First-principles data

Within PBEsol ΔSCF on r2SCAN+rVV10 geometries, a surface Zn atom (bonded to 3 O, and to F of the adsorbate; 1.2 Å below the adsorbate-free surface's top heavy atom) beside reacted HF (split into F (on Zn) and H (on O)) on hydroxyl-covered wurtzite-type ZnO(0001) bearing 5.6 bridge-bonded OH groups per square nanometer (adsorbed at a surface density of 0.92 × 10¹⁴ per cm²) (remark: its lab check passed, but had no case like this; the slab has an unscreened polarization field; the slab's own field lowers the top's lines by roughly 0.2 eV against the substrate's; other products may be lower) is found to have a core-level Zn 2p3/2 binding-energy shift (relative to the substrate's own line) of 0.15 eV.

A surface Zn atom (bonded to 3 O, and to O of the adsorbate; 1.5 Å below the adsorbate-free surface's top heavy atom) beside intact adsorbed AlMe2(OiPr) on bare amorphous InGaZnO4 (coverage 0.86 per nm²) was studied in HSE06 ΔSCF on r2SCAN+rVV10 geometries (remark: its lab check passed, but had no case like this; one small patch, and a learned potential made the glass), where its core-level Zn 2p3/2 binding-energy shift (relative to the substrate's own line) equals 0.08 eV.